Relaxed structures from a DFT study of interstitial H at the Σ3 (112)[1-10] symmetric tilt grain boundary in diamond-cubic Si

They can include metastable forms and reference structures, such as a clean host or a free molecule. Learned potentials proposed many of the starting structures, and made any amorphous part.

A periodic cell (HSi224, charge +1), relaxed in r2SCAN:
225
Lattice="11.549 9.4297 0 -3.8497 9.4297 0 0 0 31.8957" pbc="T T T"
Si 0.861 10.249 0.082
Si 8.559 10.249 0.079
Si -2.777 10.251 0.086
Si 4.92 10.252 0.083
Si 2.889 11.467 0.439
Si 10.589 11.466 0.44
Si -0.957 11.703 0.493
Si 6.741 11.703 0.491
Si 0.897 6.321 1.677
Si 4.881 6.322 1.673
Si -2.183 8.616 1.72
Si 0.271 8.617 1.726
Si 5.511 8.617 1.716
Si 7.966 8.618 1.721
Si 4.745 15.751 1.675
Si 8.732 15.752 1.675
Si -0.962 2.995 2.667
Si 2.892 3.182 2.689
Si 2.891 5.58 2.732
Si 2.886 12.425 2.665
Si 6.74 12.612 2.686
Si 6.739 15.01 2.729
Si -0.961 5.375 2.772
Si 2.887 14.804 2.769
Si 0.992 2.336 3.808
Si 0.938 11.764 3.818
Si 4.839 11.766 3.806
Si 8.636 11.765 3.815
Si -2.804 9.411 3.864
Si 0.881 9.409 3.881
Si 4.889 9.411 3.861
Si 8.58 9.41 3.873
Si 2.893 8.635 4.904
Si 6.744 18.066 4.891
Si -0.964 6.223 4.987
Si 6.735 6.223 4.983
Si 2.892 6.279 4.974
Si 6.739 15.709 4.97
Si -0.97 8.592 5.08
Si 6.726 8.593 5.068
Si 0.968 3.12 6.02
Si 0.96 12.543 6.034
Si 4.816 12.549 6.016
Si 8.657 12.546 6.03
Si 0.974 5.472 6.085
Si 4.805 5.468 6.093
Si 4.821 14.901 6.081
Si 8.652 14.899 6.091
Si -0.956 2.341 7.117
Si -0.968 11.751 7.129
Si 2.896 11.769 7.123
Si 6.728 11.755 7.125
Si 2.904 9.409 7.172
Si 10.6 9.411 7.152
Si -0.976 9.393 7.285
Si 6.724 9.396 7.266
Si 4.811 6.244 8.321
Si 0.969 6.254 8.31
Si 0.988 8.603 8.315
Si 8.685 8.607 8.285
Si 4.819 15.687 8.302
Si 8.651 15.677 8.318
Si -2.918 8.596 8.365
Si 4.799 8.594 8.367
Si -0.957 3.127 9.324
Si 2.877 3.118 9.332
Si 2.905 12.557 9.329
Si 6.727 12.556 9.327
Si -0.959 5.493 9.431
Si 2.884 5.482 9.442
Si 2.899 14.923 9.438
Si 6.726 14.92 9.446
Si 0.957 2.279 10.393
Si 0.97 11.737 10.364
Si 4.815 11.706 10.398
Si 8.66 11.739 10.361
Si 0.982 9.402 10.536
Si 8.675 9.395 10.494
Si -2.932 9.379 10.617
Si 4.836 9.374 10.619
Si -0.95 6.285 11.677
Si 2.872 6.264 11.689
Si 6.769 6.288 11.682
Si -0.941 8.644 11.711
Si 2.874 8.629 11.74
Si 6.708 15.735 11.683
Si 6.816 8.655 11.753
Si 10.509 8.666 11.775
Si 0.967 12.581 12.505
Si 8.657 12.627 12.488
Si 0.926 3.034 12.568
Si 4.845 12.465 12.571
Si 0.952 5.387 12.725
Si 4.825 5.483 12.721
Si 4.819 14.817 12.735
Si 8.651 14.944 12.715
Si 2.915 2.485 13.722
Si 2.861 11.907 13.726
Si 6.818 11.866 13.723
Si 10.499 11.871 13.722
H 0.959 9.527 13.94
Si -0.696 9.581 13.915
Si 2.616 9.576 13.926
Si 7.422 9.573 13.917
Si 9.894 9.577 13.926
Si 0.948 5.294 15.06
Si 4.815 5.43 15.069
Si 4.821 14.728 15.073
Si 8.655 14.866 15.065
Si -1.016 4.04 15.478
Si 2.919 4.057 15.495
Si 2.858 13.482 15.496
Si 6.78 13.464 15.481
Si 6.847 8.624 16.038
Si 10.471 8.625 16.041
Si -0.912 8.616 16.084
Si 2.824 8.607 16.087
Si 0.952 7.183 16.408
Si -2.923 7.376 16.42
Si 4.843 7.375 16.42
Si 8.66 7.167 16.454
Si -1.034 3.12 17.629
Si 2.946 3.128 17.642
Si 6.801 12.546 17.636
Si 2.826 12.552 17.64
Si -0.272 10.265 17.691
Si 2.186 10.264 17.682
Si 7.43 10.251 17.687
Si 9.883 10.255 17.677
Si 0.956 6.275 18.625
Si 4.821 6.435 18.644
Si 8.654 15.864 18.643
Si 0.951 3.872 18.688
Si 4.814 4.059 18.738
Si 4.815 13.29 18.699
Si 8.66 13.487 18.736
Si 4.809 15.688 18.65
Si -0.939 7.108 19.774
Si 2.857 7.106 19.76
Si 6.768 7.104 19.789
Si -0.884 9.463 19.844
Si 2.81 9.46 19.823
Si 6.819 9.46 19.843
Si 10.507 9.46 19.819
Si 6.704 16.534 19.775
Si 0.95 0.81 20.858
Si 0.956 3.168 20.931
Si 4.806 10.234 20.863
Si 4.809 12.589 20.939
Si 0.975 10.273 21.039
Si 8.675 10.273 21.04
Si 0.966 12.642 20.952
Si 8.664 12.641 20.95
Si 2.876 3.967 22.043
Si -0.957 6.325 21.993
Si 2.879 6.318 21.973
Si 6.742 6.323 22.003
Si 6.728 13.396 22.047
Si 6.73 15.747 21.983
Si -0.955 3.971 22.057
Si 2.897 13.398 22.06
Si -2.897 7.101 23.079
Si 0.971 7.113 23.09
Si 4.799 7.098 23.08
Si 8.671 7.113 23.096
Si -2.909 9.461 23.124
Si 4.79 9.457 23.127
Si 0.981 9.472 23.24
Si 8.681 9.472 23.24
Si -0.987 10.26 24.247
Si 6.713 10.259 24.248
Si -0.957 3.192 24.286
Si 2.879 3.179 24.264
Si 2.909 10.271 24.348
Si 10.608 10.272 24.347
Si 2.892 12.619 24.288
Si 6.73 12.608 24.266
Si 0.976 6.313 25.294
Si 4.794 6.309 25.288
Si 4.826 15.743 25.297
Si 8.647 15.74 25.287
Si 0.971 3.949 25.407
Si 4.8 3.942 25.397
Si 4.821 13.378 25.409
Si 8.651 13.373 25.397
Si -0.966 7.126 26.314
Si 6.732 7.126 26.314
Si 2.888 7.166 26.363
Si 6.739 16.597 26.363
Si -0.98 9.468 26.455
Si 6.719 9.467 26.455
Si 2.896 9.497 26.611
Si 10.596 9.498 26.61
Si 0.994 3.139 27.646
Si 0.929 12.568 27.639
Si 4.844 12.568 27.647
Si 8.63 12.568 27.639
Si -2.818 10.206 27.732
Si 0.885 10.204 27.706
Si 4.881 10.205 27.731
Si 8.585 10.204 27.704
Si -0.963 6.24 28.441
Si 6.735 6.239 28.441
Si 2.888 6.43 28.547
Si 6.739 15.86 28.547
Si -0.964 3.921 28.661
Si 2.888 4.071 28.682
Si 2.886 13.35 28.66
Si 6.739 13.501 28.682
Si -2.809 7.003 29.669
Si 0.886 7.002 29.666
Si 4.89 7.003 29.668
Si 4.735 16.432 29.664
Si -2.191 9.29 29.876
Si 0.272 9.29 29.866
Si 5.508 9.29 29.874
Si 7.972 9.291 29.864
Si -0.961 3.998 31.01
Si 2.889 4.152 31.019
Si 2.888 13.428 31.009
Si 6.739 13.582 31.018
Si 0.918 5.399 31.42
Si 4.859 5.399 31.418
Si 4.767 14.829 31.417
Si 8.71 14.828 31.42

A periodic cell (HSi224, charge +1), relaxed in r2SCAN:
225
Lattice="11.549 9.4297 0 -3.8497 9.4297 0 0 0 31.8957" pbc="T T T"
Si -2.774 10.261 0.114
Si 0.865 10.258 0.113
Si 4.927 10.262 0.115
Si 8.566 10.258 0.113
Si 2.894 11.475 0.471
Si 10.593 11.476 0.472
Si -0.953 11.711 0.523
Si 6.748 11.712 0.524
Si 0.897 6.33 1.707
Si 4.885 6.332 1.704
Si -2.185 8.625 1.745
Si 5.52 8.625 1.745
Si 4.75 15.76 1.709
Si 8.734 15.761 1.704
Si 0.268 8.625 1.751
Si 7.974 8.627 1.754
Si -0.961 3.005 2.697
Si 2.892 3.19 2.717
Si 2.888 12.434 2.696
Si 6.745 12.621 2.718
Si -0.961 5.384 2.803
Si 2.892 5.587 2.757
Si 2.89 14.813 2.801
Si 6.744 15.019 2.761
Si 0.992 2.346 3.837
Si 0.938 11.772 3.846
Si 4.843 11.775 3.833
Si -2.805 9.421 3.887
Si 0.874 9.418 3.905
Si 4.892 9.42 3.885
Si 8.583 9.42 3.909
Si 8.64 11.775 3.85
Si 2.891 8.639 4.907
Si 6.749 18.075 4.924
Si -0.965 6.233 5.016
Si 6.735 6.232 5.015
Si 2.888 6.285 4.996
Si 6.746 15.719 5.002
Si -0.978 8.602 5.108
Si 6.726 8.602 5.098
Si 0.968 3.13 6.048
Si 4.818 12.559 6.043
Si 0.972 5.481 6.113
Si 4.8 5.473 6.114
Si 0.956 12.55 6.061
Si 8.662 12.556 6.066
Si 4.826 14.911 6.106
Si 8.655 14.91 6.129
Si 2.897 11.771 7.138
Si -0.951 2.353 7.156
Si 2.886 9.413 7.163
Si 10.616 9.423 7.188
Si -0.973 11.763 7.162
Si 6.729 11.768 7.157
Si -0.986 9.404 7.31
Si 6.718 9.408 7.297
Si 4.795 6.246 8.341
Si 0.967 6.268 8.333
Si 0.981 8.617 8.319
Si 8.69 8.615 8.297
Si 4.825 15.694 8.328
Si -2.912 8.608 8.426
Si 4.772 8.596 8.358
Si 8.66 15.689 8.358
Si 2.898 12.542 9.347
Si -0.941 3.142 9.364
Si 2.872 3.13 9.365
Si 6.723 12.569 9.36
Si 2.894 14.902 9.421
Si -0.951 5.51 9.475
Si 2.873 5.495 9.477
Si 6.732 14.934 9.481
Si 0.962 2.286 10.447
Si 4.815 11.723 10.436
Si 0.962 11.751 10.395
Si 8.663 11.776 10.394
Si 0.968 9.41 10.528
Si 8.721 9.434 10.503
Si 4.723 9.387 10.606
Si -2.899 9.384 10.694
Si 6.766 8.543 11.432
Si 6.763 6.213 11.676
Si -0.923 6.315 11.717
Si 2.853 6.304 11.715
Si 6.714 15.732 11.726
Si -0.89 8.678 11.794
Si 2.797 8.664 11.812
Si 10.512 8.666 11.825
Si 0.965 12.635 12.524
Si 8.684 12.647 12.529
Si 0.98 3.029 12.629
Si 4.801 12.435 12.633
Si 4.801 5.524 12.747
Si 0.965 5.387 12.772
Si 4.826 14.803 12.768
Si 8.676 14.968 12.753
H 6.823 8.926 13.043
Si 2.973 2.451 13.76
Si 2.805 11.877 13.764
Si 6.822 11.946 13.767
Si 10.535 11.9 13.763
Si -0.268 9.589 13.956
Si 2.197 9.588 13.963
Si 9.966 9.606 13.998
Si 7.551 9.758 14.264
Si 0.976 5.31 15.11
Si 4.826 5.456 15.099
Si 4.806 14.743 15.11
Si 8.68 14.901 15.105
Si -0.994 4.065 15.521
Si 2.943 4.056 15.514
Si 2.848 13.481 15.517
Si 6.792 13.523 15.533
Si -0.84 8.642 16.077
Si 2.784 8.641 16.076
Si 10.508 8.633 16.107
Si 6.85 8.615 16.195
Si -2.859 7.42 16.447
Si 4.801 7.409 16.444
Si 0.972 7.181 16.489
Si 8.688 7.174 16.508
Si -1.012 3.141 17.672
Si 2.968 3.137 17.67
Si -0.253 10.27 17.723
Si 2.199 10.271 17.715
Si 9.913 10.277 17.732
Si 2.833 12.564 17.671
Si 6.816 12.576 17.679
Si 7.465 10.289 17.774
Si 0.978 3.878 18.731
Si 0.975 6.275 18.686
Si 4.826 6.456 18.672
Si 4.82 13.301 18.737
Si 4.83 15.695 18.701
Si 8.684 15.89 18.671
Si 4.827 4.077 18.77
Si 8.681 13.512 18.774
Si -0.917 7.121 19.822
Si 2.873 7.119 19.808
Si 6.779 7.118 19.821
Si 6.731 16.547 19.812
Si -0.863 9.476 19.879
Si 2.825 9.474 19.856
Si 6.837 9.473 19.913
Si 10.529 9.472 19.871
Si 0.974 0.818 20.904
Si 4.813 10.247 20.907
Si 0.974 3.174 20.972
Si 4.822 12.602 20.978
Si 0.98 12.658 20.985
Si 8.681 12.659 20.988
Si 0.993 10.289 21.075
Si 8.7 10.29 21.09
Si -0.943 6.338 22.036
Si 2.896 6.332 22.016
Si 6.755 6.337 22.037
Si 6.749 15.761 22.02
Si -0.937 3.984 22.096
Si 2.892 3.981 22.081
Si 2.909 13.413 22.096
Si 6.742 13.409 22.084
Si -2.881 7.111 23.123
Si 0.987 7.128 23.129
Si 4.815 7.11 23.122
Si 8.686 7.127 23.129
Si -2.892 9.471 23.167
Si 4.803 9.47 23.169
Si 0.996 9.487 23.275
Si 8.698 9.485 23.287
Si -0.944 3.204 24.323
Si 2.893 3.192 24.301
Si -0.971 10.272 24.285
Si 6.726 10.272 24.287
Si 2.905 12.633 24.324
Si 6.743 12.621 24.303
Si 2.921 10.284 24.387
Si 10.626 10.285 24.389
Si 0.989 6.326 25.331
Si 4.808 6.321 25.327
Si 4.838 15.755 25.331
Si 8.658 15.751 25.328
Si 0.984 3.962 25.443
Si 4.813 3.954 25.434
Si 4.833 13.391 25.444
Si 8.664 13.384 25.434
Si -0.953 7.138 26.351
Si 6.745 7.138 26.35
Si 2.9 7.178 26.399
Si 6.75 16.608 26.399
Si -0.968 9.479 26.491
Si 6.731 9.479 26.493
Si 2.907 9.509 26.648
Si 10.608 9.509 26.65
Si 1.005 3.15 27.681
Si 0.897 10.215 27.742
Si 8.596 10.215 27.742
Si 0.94 12.578 27.675
Si 4.854 12.579 27.681
Si 8.639 12.578 27.674
Si -2.806 10.217 27.766
Si 4.892 10.216 27.766
Si 6.746 6.25 28.476
Si -0.953 6.25 28.476
Si 2.898 6.441 28.582
Si 6.747 15.87 28.582
Si -0.954 3.931 28.694
Si 2.898 4.082 28.716
Si 2.896 13.361 28.694
Si 6.748 13.511 28.716
Si -2.8 7.013 29.701
Si 0.895 7.012 29.7
Si 4.899 7.013 29.702
Si 4.745 16.442 29.701
Si -2.183 9.299 29.908
Si 0.281 9.3 29.899
Si 5.517 9.3 29.908
Si 7.98 9.3 29.899
Si -0.954 4.008 31.042
Si 2.896 13.437 31.043
Si 2.896 4.162 31.052
Si 6.746 13.591 31.052
Si 0.924 5.408 31.451
Si 4.867 5.407 31.451
Si 4.774 14.838 31.452
Si 8.717 14.837 31.451
